First-principles data

formula	symmetry	method	calculated smallest direct gap [eV]
ordered AlP0.5As0.25Sb0.25	Cm	HSE06@PBE	1.528